Computed values

Within r2SCAN, TiTa4Nb3 (Pmmm, #47) is found to have a resistivity times mean free path along worst axis of 10.4 ×10⁻¹⁶ Ω m².
Within r2SCAN, Mg3Pt3In (R-3m) is found to have an interband ε2 (0.5 eV) of 99, an interband ε2 (0.75 eV) of 58, an interband ε2 (1 eV) of 32, an interband ε2 (1.25 eV) of 21, an interband ε2 (1.5 eV) of 18 and an interband ε2 (2 eV) of 13.
Within r2SCAN, ZnGa2Al9 (P4/mmm, #123) is found to have a states at the Fermi level of 0.34 per eV per atom.
Within r²SCAN+U, VSiO3 (C2/c, #15) is found to have a Curie Weiss temperature of -689 K.
Within r2SCAN, VGe2 (I4/mcm, #140) is found to have an electrons per atom (filled shells, V 3d) of 4.0, a band centre from the Fermi level (filled shells, V 3d) of -1.65 eV, an electrons per atom (filled shells, Ge 4s) of 1.5, a band centre from the Fermi level (filled shells, Ge 4s) of -8.04 eV, an electrons per atom (filled shells, Ge 4p) of 2.6 and a band centre from the Fermi level (filled shells, Ge 4p) of -3.15 eV.
Within r2SCAN, YScIn (P63/mmc) is found to have a log moment slope with log volume of 0.19 and a hydrostatic bulk modulus of 61.4 GPa.
Within r²SCAN+rVV10, C16H18N2S2 (P2_1/c, #14) is found to have an electrons per atom (filled shells, C 2p) of 2.9, a band centre from the valence band top (filled shells, C 2p) of -4.66 eV, an electrons per atom (filled shells, H 1s) of 0.7, a band centre from the valence band top (filled shells, H 1s) of -5.35 eV, an electrons per atom (filled shells, N 2p) of 3.6 and a band centre from the valence band top (filled shells, N 2p) of -3.02 eV.
Within r²SCAN+rVV10 shifted to the HSE06 gap, Tl3PaPu3S8 (R-3m, #166) is found to have a refractive index at long wavelengths of 2.56, an electronic permittivity of 6.54, a refractive index at 589 nm of 2.56, a birefringence at long wavelengths of 0.310, a birefringence at 589 nm of 0.295 and an onset of direct absorption at 1 per μm of 1.83 eV.